DFT results

* Si(110):H, one H on each top Si atom, after substituting F for 2.4 H per nm², removal of one surface atom as SiF2(g), 1.25 nm² cell: RPBE//r2SCAN+rVV10 (remark: not checked against measurements; an upper bound) lowest removal energy found among the sites, with any ligands supplied by the surface 3.77 eV
* I adsorbed on clean Cu(100), coverage 3.9 nm⁻², removal of one surface atom as CuI(g), 1.01 nm² cell: rev-vdW-DF2//r2SCAN+rVV10 (remark: not checked against measurements; an upper bound) lowest removal energy found among the sites, with any ligands supplied by the surface 4.15 eV
* Si0.5Ge0.5(100)(2×1) with one H on each dimer atom and 1.6 HF per nm² adsorbed onto it, removal of one surface atom as GeH2(g), 1.23 nm² cell: rev-vdW-DF2//r2SCAN+rVV10 (remark: not checked against measurements; a rebuilt layer, which a real surface needn't reach; an upper bound; one random arrangement of the alloy) lowest removal energy found among the sites, with any ligands supplied by the surface 3.53 eV
* Cl adsorbed on clean Al(100), coverage 6.3 nm⁻², removal of one surface atom as AlCl(g), 1.27 nm² cell: RPBE//r2SCAN+rVV10 (remark: not checked against measurements; a rebuilt layer, which a real surface needn't reach; an upper bound) lowest removal energy found among the sites, with any ligands supplied by the surface 1.47 eV